Task: estimate the r2SCAN on r2SCAN+rVV10 geometries result for a freestanding anatase (I41/amd) TiO₂ (100) slab with 8 cation layers (2×1 cell, with 2 H2O taken up on each face per 72 Å² cell) (remark: not checked against measurements; these methods wrongly put other TiO2 phases below rutile).
Answer: 0 K formation energy E_f relative to bulk rutile (P42/mnm) and H₂O(g) 63.2 meV per cation and total energy of the uncleaved crystal relative to that of bulk rutile (space group P42/mnm) -42.5 meV per cation